* tetragonal ScCu6Si2 in P4/mmm: Meep, on r²SCAN wire-grid polarisation extinction ratio for 193 nm light 17.2 dB, wire-grid polarizer transmittance at 193 nm 28 %
* tetragonal Ba2HfTiO6 in P4/mmm: Meep, on r²SCAN with the gap of HSE06 wire-grid polarisation extinction ratio for 193 nm light 15.4 dB, wire-grid polarizer transmittance at 193 nm 43 %
* ZrFe3Si2 in C2/m: Meep, on r²SCAN wire-grid polarisation extinction ratio for 193 nm light 23.6 dB, wire-grid polarizer transmittance at 193 nm 29 %
* rhombohedral Ca2N in R-3m: Meep, on r²SCAN wire-grid polarisation extinction ratio for 193 nm light 11.9 dB, wire-grid polarizer transmittance at 193 nm 29 %
* ZnPbBiSb in R3m: Meep, on r²SCAN+rVV10 wire-grid polarisation extinction ratio for 193 nm light 8.2 dB, wire-grid polarizer transmittance at 193 nm 26 %
* antifluorite Mg2Sn: Meep, on r²SCAN with the gap of HSE06 wire-grid polarisation extinction ratio for 193 nm light 3.8 dB, wire-grid polarizer transmittance at 193 nm 28 %
* hexagonal Y2Fe5Ni3B2 in P6mm: Meep, on r²SCAN wire-grid polarisation extinction ratio for 193 nm light 16.7 dB, wire-grid polarizer transmittance at 193 nm 27 %
* SrRh2Sn2 in P4/nmm: Meep, on r²SCAN+rVV10 wire-grid polarisation extinction ratio for 193 nm light 21.0 dB, wire-grid polarizer transmittance at 193 nm 27 %
* orthorhombic Mg2GeSiN4 in Pmn21: Meep, on r²SCAN with the gap of HSE06 wire-grid polarisation extinction ratio for 193 nm light 10.4 dB, wire-grid polarizer transmittance at 193 nm 46 %
* tetragonal SrIr2Sn2 in P4/nmm: Meep, on r²SCAN+rVV10 wire-grid polarisation extinction ratio for 193 nm light 26.2 dB, wire-grid polarizer transmittance at 193 nm 28 %
* δ-Cr: Meep, on r²SCAN wire-grid polarisation extinction ratio for 193 nm light 12.5 dB, wire-grid polarizer transmittance at 193 nm 31 %
* tetragonal La4Sn2Sb in I-42d: Meep, on r²SCAN wire-grid polarisation extinction ratio for 193 nm light 14.4 dB, wire-grid polarizer transmittance at 193 nm 30 %
* rhombohedral V3MoO6 in R3: Meep, on r²SCAN+U with the gap of HSE06 wire-grid polarisation extinction ratio for 193 nm light 21.3 dB, wire-grid polarizer transmittance at 193 nm 36 %
* monoclinic Sc3Te2Se2 in C2/m, gap: HSE06, wavelength: 193, period: 100, width: 30, height: 150: an index that was given by hand (remark: with an index that was given by hand) wire-grid polarisation extinction ratio for 193 nm light 18.6 dB, wire-grid polarizer transmittance at 193 nm 28 %, real part of the film's complex refractive index at 193 nm 1.53, k_film(193 nm) 1.83
* rhombohedral Gd3InO6 in R-3: Meep, on r²SCAN with the gap of HSE06 wire-grid polarisation extinction ratio for 193 nm light 14.7 dB, wire-grid polarizer transmittance at 193 nm 33 %
* tetragonal CsZnBi in P4/nmm: Meep, on r²SCAN+rVV10 wire-grid polarisation extinction ratio for 193 nm light 5.0 dB, wire-grid polarizer transmittance at 193 nm 21 %